optB88-vdW//rev-vdW-DF2 predicts that the dissociation of adsorbed CHNH₂ into adsorbed CNH₂ and H on Ru(101̄5) (remark: the same calculation in rev-vdW-DF2 missed its lab check) has a forward barrier Ea,fwd, referenced to the adsorbed reactant of 0.37 eV.

RPBE//rev-vdW-DF2 predicts that the reaction SiH3N(C(CH3)(NCH(CH3)2))(CH(CH3)2)* → SiH2N(C(CH3)(NCH(CH3)2))(CH(CH3)2)* + H* on Ni-terminated δ-Ni2Si(100) (axes b < a < c) (remark: it probably has a faster way to split; the top lies below the separated reactants or products) has a forward barrier Ea,fwd, referenced to the adsorbed reactant of -0.10 eV and a transition-state energy relative to the gas-phase reactant of -0.79 eV.

RPBE//rev-vdW-DF2 predicts that the dissociation of adsorbed CH₃NCH into adsorbed CH₃NC and H on Mo(321) has a forward barrier Ea,fwd, referenced to the adsorbed reactant of 0.58 eV.

r2SCAN+rVV10//rev-vdW-DF2 gives the dissociation of adsorbed CHCH₂CHC into adsorbed CCH₂CHC and H on Ir(211) (remark: the same calculation in rev-vdW-DF2 missed its lab check) a forward barrier Ea,fwd, referenced to the adsorbed reactant of 0.16 eV.

optB88-vdW//rev-vdW-DF2 predicts that the reaction MoO2(NH3)Cl2* → MoO2Cl2* + NH3* on Mo/N-terminated β-Mo2N(001) (remark: the same calculation in rev-vdW-DF2 missed its lab check) has a forward barrier Ea,fwd, referenced to the adsorbed reactant of 0.87 eV.

RPBE//rev-vdW-DF2 gives the elementary step CH₃CHC(CH)CHCHCH* + * → CHCHCHCCH* + CH₃CH* on Si-terminated CoSi₂(111) a forward barrier Ea,fwd, referenced to the adsorbed reactant of 0.97 eV.

optB88-vdW//rev-vdW-DF2 predicts that the reaction Al(N(CH3)2)2(acac)* → Al(N(CH3)2)(acac)* + N(CH3)2* on Al/Sc-terminated Al3Sc(111) (acac: acetylacetonate) (remark: the same calculation in rev-vdW-DF2 missed its lab check) has a forward barrier Ea,fwd, referenced to the adsorbed reactant of 0.92 eV and a transition-state energy relative to the gas-phase reactant of -1.23 eV.

optB88-vdW//rev-vdW-DF2 gives the elementary step CNH₂* → NH₂* + C* on HfN(100) with mixed Hf/N termination (remark: the same calculation in rev-vdW-DF2 missed its lab check; the program warned about an electronic state) a forward barrier Ea,fwd, referenced to the adsorbed reactant of 0.47 eV.

optB88-vdW//rev-vdW-DF2 predicts that CH₂OH* → HCHO* + H* on the Si-terminated Mo₃Si(110) surface (remark: the same calculation in rev-vdW-DF2 missed its lab check) has a forward barrier Ea,fwd, referenced to the adsorbed reactant of 0.81 eV.

RPBE//rev-vdW-DF2 predicts that Al(CH₃)₂F(ads) → Al(CH₃)F(ads) + CH₃(ads) on Rh(111) has a forward barrier Ea,fwd, referenced to the adsorbed reactant of 0.06 eV and a transition-state energy relative to the gas-phase reactant of -0.65 eV.

optB88-vdW//rev-vdW-DF2 predicts that CH₃CCH₂N(CH₃)CH₃* → CH₃CCHN(CH₃)CH₃* + H* on Al/Ni-terminated NiAl(110) (remark: the same calculation in rev-vdW-DF2 missed its lab check) has a forward barrier Ea,fwd, referenced to the adsorbed reactant of 0.65 eV.

RPBE//rev-vdW-DF2 predicts that loss of one H atom from adsorbed CH₂CHCHCH₂ to the surface, forming CH₂CHCHCH* and H*, on Al-terminated CuAl₂(001) (θ phase) has a forward barrier Ea,fwd, referenced to the adsorbed reactant of 1.80 eV and a transition-state energy relative to the gas-phase reactant of 0.91 eV.

optB88-vdW//rev-vdW-DF2 predicts that SiIOH* → SiOH* + I* on the Si-terminated tetragonal MoSi₂(112) surface (remark: the same calculation in rev-vdW-DF2 missed its lab check) has a forward barrier Ea,fwd, referenced to the adsorbed reactant of 0.11 eV.

r2SCAN+rVV10//rev-vdW-DF2 predicts that the reaction W((CH3)3CN)2(N(CH3)2)* → W((CH3)3CN)(N(CH3)2)* + (CH3)3CN* on Si-terminated tetragonal WSi2(112) (remark: the same calculation in rev-vdW-DF2 missed its lab check) has a forward barrier Ea,fwd, referenced to the adsorbed reactant of 1.30 eV.

RPBE//rev-vdW-DF2 predicts that CH₃* → CH₂* + H* on Ni/Si-terminated NiSi(111) has a forward barrier Ea,fwd, referenced to the adsorbed reactant of 1.59 eV.

r2SCAN+rVV10//rev-vdW-DF2 predicts that the reaction Ti(N(CH3)2)2(NH3)Cl* → Ti(N(CH3)2)2(NH3)* + Cl* on N/Ti-terminated TiN(100) (remark: the same calculation in rev-vdW-DF2 missed its lab check) has a forward barrier Ea,fwd, referenced to the adsorbed reactant of 0.84 eV.

r2SCAN+rVV10//rev-vdW-DF2 predicts that CH₃N(C)CH₂CHNC* → CH₃N(C)CH₂CH* + CN* on Al/Co-terminated CoAl(110) (remark: the same calculation in rev-vdW-DF2 missed its lab check; the slab's lower magnetic state isn't used) has a forward barrier Ea,fwd, referenced to the adsorbed reactant of 0.77 eV.